Calculated properties

* Au8AgIn2 (space group Immm), (001) surface, 5.9 Å film: HSE06 hybrid DFT workfunction 4.62 eV
* Bi1 Cs1 Na1 Tl1 (space group R3m): HSE06 hybrid DFT unit cell dimension a 5.326 angstrom, unit cell dimension c 20.49 angstrom, mass per unit volume 5.633 g/cc, mean nearest-neighbor separation 3.371 angstrom, Bi–neighbour distance averaged over the 6 closest atoms 3.246 angstrom
* Ca1 La3 Pt2 (space group Pmc21): PET-OMat-S (machine-learned potential) volume 28.8 Å³ per atom
* Co2 Sn13 (space group P-1), lead atom occupying a tin lattice site (PbSn) (site 1 of 7), 1 in 26: r2SCAN meta-GGA unit cell dimension a 6.857 angstrom, b 6.916 angstrom, unit cell dimension c 8.835 angstrom, mean dopant–neighbour distance over the 2 closest atoms 2.467 angstrom, relative change in volume per atom 0.390 %